We ran PET-OMAD-S (machine-learned potential) on orthorhombic Si3Ge2Sn (Imm2, no. 44) (+2.4% biaxial strain in the (001) plane) and found that its strain energy Es is 7.900 meV atom⁻¹ and its average in-plane stress (tensile positive) is 2.263 GPa.
We ran r2SCAN on monoclinic InAl3O6 (Cm, no. 8) (+2.4% biaxial strain in the (010) plane) and found that its strain energy Es is 13.44 meV atom⁻¹ and its average in-plane stress (tensile positive) is 8.598 GPa.
We ran PET-MAD-S 1.6 (machine-learned potential) on monoclinic Bi2Se3O10 (C2/c, no. 15) (-2.4% biaxial strain in the (001) plane) and found that its strain energy Es is 3.876 meV atom⁻¹ and its average in-plane stress (tensile positive) is -1.832 GPa.
When orthorhombic Ga4AlAs4Sb (Imm2, no. 44) (-1.2% uniaxial strain along [001]) is calculated with PET-MAD-S 1.6 (machine-learned potential), the strain energy Es is 0.768 meV atom⁻¹ and the tension-positive uniaxial stress is -0.835 GPa.
We ran EAM (force field) on orthorhombic Cu3Al5 (Pmm2, no. 25) (-2.25% uniaxial strain along [001]) and found that its strain energy Es is 3.589 meV atom⁻¹ and its tension-positive uniaxial stress is -3.770 GPa.
We ran CHGNet 0.3.0 (machine-learned potential) on orthorhombic Nb2Mo5 (Fmmm, no. 69) (-1% uniaxial strain along [100]) and found that its strain energy Es is 0.690 meV atom⁻¹ and its tension-positive uniaxial stress is -1.308 GPa.
When a 2D form of GeBi2Te4 (-1% biaxial strain in its plane) is calculated with MACE-MPA-0 (machine-learned potential), the strain energy Es is 1.307 meV atom⁻¹ and the mean in-plane 2D stress (positive = tensile) is -0.901 N/m.
When W2MoS3Se3 (Cm) (-1.6% biaxial strain in the (001) plane) is calculated with optB88-vdW, the strain energy Es is 4.305 meV atom⁻¹ and the average in-plane stress (tensile positive) is -2.249 GPa.